First-principles data

G₀W₀@r²SCAN gives RbAlTe2 in I4/mcm (against: water) a theoretical band gap by G0W0 of 3.42 eV.